First-principles data

[ωB97X-D3(BJ)] gaseous MnF3, name: manganese trifluoride: distance from the Mn centre to the nearest ligand F atom = 1.721 angstrom, max. central atom-ligand distance d(Mn-F) = 1.746 angstrom, smallest F–Mn–F bond angle = 106 °, largest ∠F–Mn–F = 147 °